Simulation summary

- Sc2CrH6 [Fm-3m], (111) surface, 3.7 Å film: r2SCAN+rVV10 VBM depth below vacuum 3.2 eV
- LaRuIrP2 [P4/nmm], neutral vacancy on the Ru sublattice (V(Ru)), 30-atom supercell, referenced to the pure elements: PBEsol formation energy 2.0 eV
- Np2SO [P4/mmm]: LDA (remark: doubtful: it includes the strain energy of another functional's geometry) ΔE_mix vs. Fm-3m NpS and Fm-3m NpO 230.1 meV/atom
- WMo2ReS8 [Cm], sheet, 1L: rev-vdW-DF2 formation energy -0.8 eV per atom